Calculated properties

crystal	space group	method	remark	E_f [eV/atom]
IrPTe	Pmn21	GGA-PBEsol	-	-0.50
Nb3MoN3	Immm	r2SCAN+rVV10	-	-1.03
HfZrTi2Fe2Ru2	P-4m2	r²SCAN	-	-0.42
MnNi2Al3	P4/mmm	r²SCAN	-	-0.56
Hf3TaSe8	R-3m	GGA-PBEsol	doubtful: it includes the strain energy of another functional's geometry	-1.17
LuV2	P6/mmm	LDA	-	0.43
Al6N4PAs	P3m1	optB88-vdW	-	-1.09
MoIrCo	P21/m	LDA	doubtful: it includes the strain energy of another functional's geometry	-0.22
RhPtAgAl	F-43m	GGA-PBEsol	-	-0.25
NbMn2S6	C2/m	HSE	doubtful: it includes the strain energy of another functional's geometry	-0.70
Mg2PbSnSe4	P2/m	TPSS	doubtful: it includes the strain energy of another functional's geometry	-0.91
RuZr5N5	C2/m	LAK	doubtful: it includes the strain energy of another functional's geometry	-1.25